First-principles data

Calculations on S on O's site next to Zr on Si's site in α-quartz SiO2 (P3221) (charge +3, spin 1/2, about C1 symmetry, nucleus: O with 2 Si at 1.59 to 1.64 Å, 3.01 Å from the atom with the most spin) with r2SCAN on HSE06 geometries (remark: in a test radical the isotropic part was over 25% off the all-electron value) yield an isotropic hyperfine parameter a for ¹⁷O of -6.67 MHz and a ¹⁷O dipolar hyperfine coupling T (A∥ = a_iso + 2T) of -2.22 MHz.
With hybrid DFT (HSE06), we obtain for an Y atom occupying an In lattice site (Y_In) in bixbyite indium(III) oxide (In position of site symmetry C2, defect charge +2) a shortest Y–O distance around Y (×2) of 2.19 Å, a force constant k of the Y–O stretch (2 nearest O atoms) of 7.3 eV/Å², a 3rd to 4th shortest Y–O interatomic distance of 2.21 Å, a spring constant for stretching between yttrium and the 3rd to 4th closest oxygen atoms of 7.2 eV/Å², an interatomic distance r between Y and its 5th–6th closest O atoms of 2.21 Å and an Y–O stretching force constant for the 5th to 6th nearest O atoms of 5.6 eV/Å².
With hybrid DFT (HSE06), we obtain for a Mg atom occupying a Ge lattice site (Mg_Ge) in quartz-type germania (total magnetization (μB): 1 for q = -1, 0 for q = -2) (remark: other motions may carry the capture; the carrier moves to other atoms on the way, and a lower barrier may exist; such barriers missed their lab check, and real ones can be far lower) a Marcus activation energy for hole capture by the defect in charge state -2 of 0.81 eV.
Calculations on an O vacancy near the interface of amorphous Al2O3 on monolayer MoS2 (4.4 Å deep in the a-Al2O3 layer measured from interface 1, bonded to 3 Al) with HISS (remark: one site in one model; includes a wider rearrangement of the stack; not converged with the cell's size; a lower structure may be missing; the same calculation in HSE06 missed its lab check) yield an effective electron correlation energy, U_eff, of the defect in charge state +1 of -0.36 eV.